Computed values

zinc telluride, Co at an interstitial site (Co_i) by r²SCAN+rVV10 with HSE06 band edges (remark: a lower state may be missing; a further charge may be stable) -> highest stable charge q 1 e
amorphous In-Ga-Zn oxide (In:Ga:Zn = 2:1:1), O atom (bonded to 1 In, 1 Ga and 1 Zn; 2.74 Å from the defect) at interstitial H (charge +1; as a hydroxyl; nearest metals Zn at 2.5 Å, Ga at 2.5 Å, In at 2.6 Å, Ga at 2.7 Å and In at 2.8 Å) by HSE06 on r²SCAN geometries (remark: such values missed their lab check; a learned potential made the glass; the sign means little, as η is near 1) -> NQCC C_Q for ¹⁷O 2.68 MHz